- cubic Zr2MoAu [Fm-3m], +1% biaxial strain in the (001) plane: DFT-HSE06 computed E_gap 0.00 eV
- hexagonal diamond silicon [P63/mmc], -1% uniaxial strain along [0001]: PET-MAD-S 1.6 (machine-learned potential) lowest zone-center optical phonon frequency (negative if imaginary) 116.6 cm^-1, isotropic average of the lattice thermal conductivity tensor at 300 K 131.0 W/(m K), 300 K lattice thermal conductivity (LTC) transverse to the c axis 131.2 W/(m K), κph ∥ c at 300 K 130.8 W/(m K), κl,avg (300 K, no isotope scattering) 140.0 W/(m K); vs experimental value: unstrained Si (Fd-3m): thermal conductivity 150 W/(m K) (bulk); unstrained Si (diamond cubic, Fd-3m): thermal conductivity 150 W/(m K) (300 K); unstrained Si (diamond, Fd-3m): thermal conductivity 1.45 W/(cm K) (300 K)
- trigonal Cd6Se3TeS2 [P31m]: Stillinger-Weber (force field) average volume per atom 27.6 Å³/atom
- orthorhombic CaCu2O4 [Pmna]: DFT-r2SCAN (remark: doubtful) electron effective mass 1.34 m_e
- monoclinic mercury(II) cyanamide (HgCN2) [P21/c]: PET-OMat-S (machine-learned potential) (remark: doubtful: it includes the strain energy of another functional's geometry) formation enthalpy 0.41 eV atom⁻¹; vs experimental value: HgCN2 (phase not stated): formation enthalpy 276 kJ/mol, or 0.715 eV/atom (298 K)
- tetragonal Fe3CoNi2 [P4/mmm]: DFT-PBEsol (remark: without LO-TO splitting) highest-frequency Γ mode without LO–TO splitting 309 cm^-1
- rhombohedral MgCd2Zn2O5 [R3m]: DFT-PBEsol average volume per atom 13.4 Å³/atom
- RbLi2InCl6 [R-3]: r2SCAN+D3(BJ)-ATM average high-frequency dielectric constant 2.515, n∞ (orientational average) 1.586, Δn (ne − no) -0.094
- InSnIBr2 [C2/m]: DFT-HSE06 highest phonon frequency at q = 0 for the cell used in the calculation 167.9 cm^-1, energy of mixing ΔE_mix (reference states: InSnI3 and InSnBr3, both in space group C2/m) -0.009 meV/atom
- tetragonal MoCuNi2 [I-4m2]: DFT-HSE06 average volume per atom 11.9 Å³/atom
- orthorhombic GaAl2Sb3 [Pmn21]: DFT-r2SCAN (remark: without LO-TO splitting) highest-frequency Γ mode without LO–TO splitting 334 cm^-1
- tetragonal magnesium boron nitride (Mg3BN3) [P4/mmm], +3% biaxial strain in the (001) plane, other dimensions held: DFT (LDA) total energy per atom referenced to zero strain 17.09 meV/atom, ⟨σ∥⟩ (tension positive) 7.878 GPa
- tetragonal BaCuGa [P4/nmm]: DFT-r2SCAN (remark: doubtful: it relaxed to a cell whose proportions differ from the given one's by over 8%) density of states N(E) averaged over approximately EF ± 0.2 eV 0.804 states/eV per atom, ħω_p (directional average) 3.781 eV, intraband plasma frequency ωp (E ∥ ab) 4.197 eV, unscreened plasma frequency along c 2.770 eV, orientationally averaged ρλ figure of merit 15.79 10⁻¹⁶ Ω m², ab-plane ρ × λ 13.54 10⁻¹⁶ Ω m²
- trigonal RbCdIrCl6 [P312]: DFT-r2SCAN computed E_gap 2.62 eV
- HfRuCoZn [F-43m], on the lattice of HfRuCoAl: DFT-PBEsol mean NN distance 2.636 Å, average Zn-site bond length (8 nearest neighbors) 2.636 Å
- Sn3S3Se2Te [R3]: PET-OMAD-S+D3(BJ) (machine-learned potential) (remark: doubtful: it relaxed to a cell whose proportions differ from the given one's by over 8%) average volume per atom 23.0 Å³/atom